compound	symmetry	system	expt.	functional	remark	result
niobium rhodium germanide NbRh3Ge2	P4/mmm	-	-	HSE06	without LO-TO splitting	highest Γ-point phonon frequency 224 cm⁻¹
Ta2VMoGa2 intermetallic	P-4m2	on the lattice of Hf2VMoGa2	-	r2SCAN	-	D(E) averaged from about 0.2 eV below to about 0.2 eV above EF 0.379 states/eV per atom
ordered Cd0.5Hg0.5Te	P-4m2	3 + 3 superlattice	-	r²SCAN+D3(BJ)+SOC	-	atomic volume 35 A^3/atom
Cs3Au2I	Immm	-3% uniaxial strain along [001]	-	r²SCAN+SOC	-	atomic volume 51 A^3/atom
zirconium niobium rhenium sulfide ZrNb2ReS8	P3m1	-	-	r²SCAN+D3(BJ)	doubtful: two programs disagree under rVV10	D(E) averaged from about 0.4 eV below to about 0.4 eV above EF 0.432 states/eV per atom
Ti4CoNi7	P2/m	-	-	EAM (force field)	-	atomic volume 13 A^3/atom
manganese iron cobalt boride MnFeCo6B4	Amm2	-	-	r2SCAN	-	mean separation ⟨d⟩ between iron and its 15 closest neighbors 2.471 angstrom
Li2TlSbBr6	R-3	-	-	PBEsol	-	formation enthalpy -1.2 eV atom⁻¹
BiSb3Nb4O16	P1	-	-	PBEsol	doubtful: the cell isn't fully relaxed	bulk modulus B 73 GPa
rutile-type RuO2	-	-1.5% biaxial strain in the (110) plane	unstrained RuO2 (rutile, P42/mnm): highest zone-centre phonon 716 cm⁻¹ (single crystal, B2g, highest of Raman-active modes only, Raman scattering)	SevenNet-l3i5 (machine-learned potential)	without LO-TO splitting	highest Γ-point phonon frequency 608 cm⁻¹
MnPb2 intermetallic	I4/mcm	-	-	LDA	not the ground state	bulk modulus B 51 GPa
In2Ga4PAs5	Pmm2	-3.6% uniaxial strain along [001]	-	SevenNet-l3i5+D3(BJ) (machine-learned potential)	-	atomic volume 24 A^3/atom